Simulation summary

According to PET-OMAD-S (machine-learned potential), Nb$_2$Ag (P4/nmm) has a highest Γ-point phonon frequency of the simulation cell of 214.3 cm⁻¹.
At the vdW-DF2 level, Cs2ZrCl4Br2 (C2/m) (remark: doubtful) shows an electron effective mass of 2.61 mₑ.
According to DFT (r2SCAN), LaYAgAl (P4mm) (at the lattice parameters of LaYAgZn) has a DOS within ~0.2 eV of E$_F$ of 0.732 states/eV per atom, an average Fermi velocity of 3.128 10⁵ m/s, a Drude plasma energy ħω_p averaged over directions of 3.414 eV, an in-plane Drude plasma frequency of 3.622 eV, a c-axis Drude plasma frequency of 2.954 eV and a ρ$_{0λ}$ averaged over transport directions of 17.57 10⁻¹⁶ Ω m².
According to DFT-PBEsol, Ga2AlPAs2 (P3m1) (at 2 GPa) has a relative volume change of -2.455 %.